Simulation summary

La2O2(O2) (C2/m), (201)-oriented surface, outermost layer O, subsurface La, from the bulk band edges by r2SCAN → ionization energy 4.94 eV
CsRb2SiF7 (P4/mbm), (210)-oriented surface, outermost layer Rb, subsurface CsF (out of CsSiF), F, 2 F, Si (out of CsSiF) and 2 F, from the bulk band edges by HSE06 → ionization energy 6.90 eV
stannite Cu2HgSiTe4, (101)-oriented surface, outermost layer a half layer of Hg, subsurface Te, from the bulk band edges by HSE06 → ionization energy 4.86 eV
K2PdS8O26 (P-1), (010) surface, ending in O over O and O, from the bulk band edges by HSE06 → ionization energy 8.93 eV
LiTa3O8 (C2/c), (010)-oriented surface, outermost layer 2 O, subsurface 2 O and 2 Ta, from the bulk band edges by r2SCAN → ionization energy 9.46 eV
spinel MgSc2S4, (100)-oriented surface, outermost layer a half layer of Mg, subsurface 2 S, from the bulk band edges by r2SCAN → ionization energy 5.99 eV
KBiP2S6 (P2_1), (100)-oriented surface, outermost layer S, subsurface S, from the bulk band edges by HSE06 → ionization energy 6.54 eV
Zn2MnTe3 (Cc), (010)-oriented surface, outermost layer Zn2Te2, subsurface ZnMnTe2, from the bulk band edges by HSE06 → ionization energy 5.86 eV
Tl5Se2I (I4/mcm), (112)-oriented surface, outermost layer a half layer of Tl, subsurface Tl, from the bulk band edges by r2SCAN+rVV10 → ionization energy 4.02 eV
Ba3TiS5 (I4/mcm), (100)-oriented surface, outermost layer Ba, subsurface 2 S, from the bulk band edges by r2SCAN+rVV10 → ionization energy 4.45 eV
CdIn2SiAs4 (I-42m), (110) surface, ending in CdSiAs2 over As, from the bulk band edges by HSE06 → ionization energy 5.46 eV
NiSeO3 (Pnma), (001) surface, ending in O over 2 O, from the bulk band edges by r2SCAN+U → ionization energy 6.60 eV
orthorhombic perovskite SrHfO3 (Pnma), (010)-oriented surface, outermost layer O, subsurface Hf, from the bulk band edges by HSE06 → ionization energy 6.69 eV
CaGe(PO4)2 (C2/m), (11-2)-oriented surface, outermost layer O, subsurface O, from the bulk band edges by HSE06 → ionization energy 9.04 eV
double perovskite Ba2ScNbO6, (100)-oriented surface, outermost layer ScNbO4, subsurface Ba2O2, from the bulk band edges by r2SCAN → ionization energy 6.21 eV
Sr4CaTe5 (I4/mmm), (110) surface, ending in Sr4CaTe5 over Sr4CaTe5, from the bulk band edges by r2SCAN+rVV10 → ionization energy 4.67 eV
BaSb2B4O12 (C2/c), (010)-oriented surface, outermost layer 2 O, subsurface Ba (out of BaB2), 2 B (out of BaB2), 2 O and 2 O, from the bulk band edges by r2SCAN → ionization energy 8.42 eV
CuGaGeTe4 (I-4), (101)-oriented surface, outermost layer Te, subsurface Cu, from the bulk band edges by HSE06 → ionization energy 5.57 eV
Ca2NbN3 (C2/c), (110)-oriented surface, outermost layer Ca, subsurface N and Ca, from the bulk band edges by HSE06 → ionization energy 2.52 eV
NaCuF3 (P2_1/c), (001)-oriented surface, outermost layer Na, subsurface F, from the bulk band edges by r2SCAN → ionization energy 5.07 eV
Sr2CaO3 (P-3m1), (10-11)-oriented surface, outermost layer a half layer of Ca, subsurface O, from the bulk band edges by HSE06 → ionization energy 4.05 eV
BaLaAlO4 (P212121), (011) surface, ending in half a plane of O over O, from the bulk band edges by r2SCAN → ionization energy 4.98 eV
weberite-type La3TaO7, (101)-oriented surface, outermost layer a half layer of O, subsurface O and O, from the bulk band edges by r2SCAN → ionization energy 6.03 eV
Rb2Ni(SeO4)2·6H2O (P21/c), (10-2) surface, ending in half a plane of H over half a plane of H and H, from the bulk band edges by r2SCAN+U → ionization energy 6.44 eV